Q: What does PET-OMat-S (machine-learned potential) give for MAX-phase InZr₂N?
A: The lowest optical phonon at the zone centre (negative if imaginary) is 58.58 cm⁻¹.

Q: What does DFT (PBEsol) give for Al₂GaAs₃ (I4̄m2, #119) (under 2 GPa pressure)?
A: The lowest optical phonon at the zone centre (negative if imaginary) is 74.46 cm⁻¹, the mean lattice thermal conductivity at 300 K is 36.47 W/(m K), the lattice thermal conductivity across the c axis at 300 K is 40.14 W/(m K) and the mean lattice thermal conductivity at 300 K with a single isotope of each element is 36.78 W/(m K).

Q: What does PET-OMat-S (machine-learned potential) give for GaPdMg₄ (I422, #97)?
A: The lowest optical phonon at the zone centre (negative if imaginary) is 111.3 cm⁻¹.

Q: What does DFT (PBEsol) give for Au₃RhV₄ (I4/mmm, #139)?
A: The lowest optical phonon at the zone centre (negative if imaginary) is 64.67 cm⁻¹.